Calculations on CoNiCuSn (P21/m) with DFT (PBE) yield a shortest distance between two atoms of 2.506 Å.

Calculations on the NiPtGe2(100) surface (#31) (d_slab = 3.6 Å) with r2SCAN meta-GGA yield a work function of 5.1 eV.